First-principles data

Within r2SCAN+rVV10, P-3m1 Ta2C(0001) on I41/amd HfSiO4(101) is found to have a shortest distance across of 2.21 Å and an interface dipole of 2.07 eV.